{"formula": "4H-carborundum", "case": "Mg_{Si}, 4H polytype, charge 0, spin 1, on the quasi-cubic site of Si, about Cs symmetry, nucleus: C with 4 Si at 1.88 to 1.90 Å, 2.89 Å from the atom with the most spin, mean of 2 alike", "xc": "DD-PBE0 on HSE06 geometries", "isotropic ¹³C hyperfine coupling constant [MHz]": 6.34, "b(¹³C) (where A∥ = a + 2b) [MHz]": 3.28, "site spin magnetisation (Voronoi-cell integration) [electrons]": 0.059}